Calculated properties

1. β-silicon nitride, sulfur at the nitrogen position (S_{N}), on N bonded to 3 Si at 1.74 Å on average, magnetization 0 μB per cell at charge -1 and 1 μB per cell at charge -2, not the lowest-energy form at charge -1: HISS (remark: it has rearranged away from the named sites; one charge is never the lowest (negative U); such barriers missed their lab check, and real ones can be far lower) classical electron trapping barrier from configuration-coordinate potential energy curves, defect charge -1 before capture 0.03 eV, nonradiative electron capture barrier in the Marcus approximation, charge state -1 before capture 0.02 eV
2. anatase TiO2 with 1 Bi for Ti and 1 Ta for Ti in 8 formula units, lowest arrangement found, stress-free, space group P1, the ideal anatase cell's axes a ≤ b, single domain at 0 K and fixed strain: r2SCAN+rVV10 with PBEsol's Born charges and ε∞ (remark: this method missed its lab check; the cell is polar, so this may be a frozen ferroelectric's response) average static dielectric constant 43.1, static εr (E ∥ a) 49.3, zero-frequency dielectric constant for E ∥ b 51.7, static relative permittivity along the c axis 28.3
3. isolated Ir adatom on Ta(110): DFT-PBEsol (remark: the same calculation in r2SCAN+rVV10 missed its lab check on metal adatoms) adsorption energy relative to the free atom (negative = bound) -8.989 eV
4. reaction Rh(acac)(cod)* → Rh(CH3C(O)CHC(CH2)O)(cod)* + H* on Rh(111) precovered with 3.8 NH per nm², 1.57 nm² cell, acac: acetylacetonate, cod: 1,5-cyclooctadiene: RPBE//rev-vdW-DF2 (remark: the barrier may be too high, as the path starts above the reactants' lowest state; the reactant is unbound in this method, so this means little) activation energy from the adsorbed reactant 0.87 eV
5. a-InGaZnO4 at a low density of 4.75 g/cm³, O atom (bonded to 2 Ga and 1 Zn; 2.89 Å from the defect) at an O vacancy holding two H (charge 0; as two H on metals; the missing O was bonded to 1 In, 1 Ga and 1 Zn; nearest metals Ga at 2.0 Å, Zn at 2.2 Å, In at 2.2 Å, Ga at 3.0 Å and Zn at 3.7 Å): DFT-r2SCAN (remark: not checked against measurements; a learned potential made the glass; with the core hole its sign may differ) initial-state O 1s core-level shift (CLS) from the mean O binding energy in the defect-free film 0.50 eV, defect-induced initial-state shift in the O 1s binding energy of the same atom 0.04 eV
6. isolated neutral P–I diatomic system, screened-to-unscreened ratio of the internuclear potential, for the lowest state found: scalar-relativistic r2SCAN (remark: not checked against measurements) screening function Φ(R = 0.6 Å) 0.0458, screening function Φ(R = 0.7 Å) 0.0324, screening function Φ(R = 0.8 Å) 0.0230, screening function Φ(R = 0.9 Å) 0.0168, screening function Φ(R = 1 Å) 0.0126, screening function Φ(R = 1.1 Å) 0.00951
7. RhAl (Pm-3m), Cu on Rh's site at the antiphase boundary on (110), with a shift of 1/2[1-11], after sliding sideways from the ideal structure: PBEsol on r2SCAN geometries (remark: not checked against measurements) E_seg at the site nearest the fault plane, negative for binding -0.771 eV
8. amorphous HfO2 with 6.7×10¹⁴ OH/cm², reaction OH* + ethanedithiol → C2H5S2* + H2O (ethanedithiol = 1,2-ethanedithiol), surface cell area 1.19 nm², p = 10 Pa: transition-state theory on rev-vdW-DF2//r2SCAN+rVV10 (remark: not checked against measurements; one patch of a glass that a learned potential made; the product isn't quite the equation's) Ea,des of the gaseous product at 250 °C (Arrhenius) 0.38 eV, log10 k in s⁻¹ for the product desorption step at 250 °C 13.0
9. O2 adsorbed on Si-terminated Mo5Si3(110): optB88-vdW//rev-vdW-DF2 (remark: the same calculation in rev-vdW-DF2 missed its lab check; some starts fell apart, so it may be short-lived) E_ads (negative if bound) -2.86 eV, formation energy relative to H2O(g) and H2(g) 1.91 eV
10. hydroxylated α-Al2O3(0001) (15.3 bridging OH/nm²), Ga atom (bonded to 3 F, and to O of the surface) of intact adsorbed GaF3, surface coverage 0.73 nm⁻²: HSE06 ΔSCF on r2SCAN+rVV10 geometries (remark: not checked against measurements) ΔBE(Ga 2p3/2) vs. gas-phase GaF3 (reference Ga bonded to 3 F) -4.03 eV
11. N on O's site in amorphous In-Ga-Zn oxide (In:Ga:Zn = 2:2:1), charge -1, as a nitride ion, with N bonded to Ga at 1.83 Å, Ga at 1.95 Å, Zn at 2.05 Å, In at 2.17 Å: DFT-r2SCAN (remark: a learned potential made the glass) wavenumber of the highest harmonic normal mode of the defect in a frozen host 761 cm⁻¹, Bader charge q_Bader of that N -1.58 e
12. titanium trialuminide (I4/mmm, tetragonal), free-standing [110] nanowire (d = 0.61 nm), D022 structure, 10 atoms per repeat, as Al7Ti3, 300 K, current along the wire: DFT-r2SCAN (remark: not checked against measurements; magnetic here, unlike the bulk, perhaps spuriously; very sensitive to the Fermi level) ballistic conductance for a Fermi level shift of -0.2 eV 2.58 G₀, ballistic conductance for a Fermi level shift of -0.1 eV 2.39 G₀, ballistic conductance for a Fermi level shift of +0.1 eV 1.04 G₀, ballistic conductance for a Fermi level shift of +0.2 eV 1.58 G₀